DFT results

Calculations on La on Ba's site in BaMgO2 [Cmcm] with r2SCAN with HSE06 band edges (remark: further charges may be stable) yield a number of unpaired electrons in the +1 charge state of 0.00 and a number of unpaired electrons in the 0 charge state of 1.
Calculations on a europium dopant on a zinc site in cubic spinel zinc aluminum sulfide (in the growth environment that most promotes this defect) with r2SCAN with HSE06 band edges yield a defect formation energy E^f for a mid-gap Fermi level of 2.43 eV.
With DFT-r2SCAN, we obtain for the (001) face of NbLi₄O₄ [No. 87] (NbLi4O4 termination above NbLi4O4) a WF of 3.7 eV.
With DFT-r2SCAN, we obtain for Hf6CN2 [P-31m] a nearest-neighbour bond length d(Hf–N) of 2.26 Å and a nearest-neighbour bond length d(Hf–C) of 2.27 Å.
With DFT-HSE06, we obtain for Tm on Ag's site in Ag2ZnGeSe4 [I-4] (site 2c at 0 0.5 0.25) (remark: further charges may be stable; 4f levels left out) a transition level ε(+2/0) measured from the VBM of 1.18 eV and a transition level ε(+2/0) measured down from the CBM of 0.08 eV.
Calculations on an oxygen vacancy defect in SrV₂O₆ (strontium metavanadate) [No. 12] (crystallographic site 4i, (x, y, z) = (0.02, 0, 0.68)) with r2SCAN with HSE06 band edges (remark: further charges may be stable; The perfect crystal gains by a distortion that a defect or a carrier set off in another calculation, so it is probably unstable at 0 K, and these numbers are for the undistorted form) yield an E_ZPL (hole capture, initial charge +1) of 2.16 eV, a relaxation energy for hole capture in charge state +1 of 0.70 eV, a mean phonon energy of the q → q + 1 hole-capture transition with q = +1 of 92 meV, a classical NMP hole-capture barrier (initial charge state +1) of 0.76 eV, an emission maximum assuming radiative hole capture by a center of charge +1 of 1.46 eV and a luminescence band width at 300 K for capture of a hole by the defect with charge +1 of 0.62 eV.
Calculations on a niobium dopant on a tin site adjacent to an antimony dopant on a tin site in rutile tin(IV) oxide [No. 136] with DFT-r2SCAN yield a transition level ε(+2/+1) measured from the VBM of 2.01 eV.
Calculations on a nitrogen dopant on a selenium site in Sc₂Se₂S [No. 12] with DFT-HSE06 yield a transition level ε(0/-1) measured from the VBM of 0.01 eV and a transition level ε(0/-1) measured down from the CBM of 1.52 eV.
Calculations on the (112̄0) face of KGaBr₄ (potassium tetrabromogallate) [No. 161] (2 Br termination above Br, from the bulk band edges) with r2SCAN+rVV10 yield an IP of 7.5 eV.
Calculations on the (10-10) surface of Ba3MgIr2O9 [P63/mmc] (ending in half a plane of Ba2Mg2 over O) with DFT-r2SCAN yield a surface energy of 1.0 J/m2.
With r2SCAN+rVV10 with HSE06 band edges, we obtain for Co on Mg's site in Na14Mg2Te9 [P-3] a number of unpaired electrons in the +1 charge state of 4, a number of unpaired electrons in the 0 charge state of 3 and a number of unpaired electrons in the -1 charge state of 2.
Calculations on a nitrogen dopant on a tin site in Sn₂PtRuTa₂ [No. 122] with DFT-HSE06 yield a transition level ε(-1/-2) measured from the VBM of 0.85 eV, a transition level ε(-1/-2) measured down from the CBM of 0.59 eV, a transition level ε(-2/-3) measured from the VBM of 1.01 eV and a transition level ε(-2/-3) measured down from the CBM of 0.43 eV.
Calculations on a dilute Ga solute in B2 RuAl [Pm-3m] with DFT-r2SCAN (remark: it replaces Al) yield a dissolution energy at saturation of -0.01 eV, a relaxation volume ΔV_rel of 0.4 Å³ per solute atom and a vacancy–solute binding energy at the most strongly binding neighbor site of 0.15 eV.
With DFT-r2SCAN, we obtain for the (001) surface of La2RhIn8 [P4/mmm] (ending in LaIn over 2 In and, on the other side, ending in 2 In over LaIn) a mean surface excess energy per unit area of 0.79 J/m2 and a mean tensile surface stress τ (in-plane average) of 1.4 N/m.
Calculations on the (201) face of CsSbF₄ (cesium tetrafluoroantimonate) [No. 55] (a half layer of F termination above F, from the bulk band edges) with DFT-HSE06 yield an IP of 7.4 eV.
Calculations on a carbon-on-silicon antisite defect adjacent to a nitrogen dopant on a carbon site in 4H-carborundum [No. 186] with DFT-r2SCAN yield an association energy for (C_Si-N_C)• formed from C_Si× + N_C• (positive means attraction) of 0.18 eV.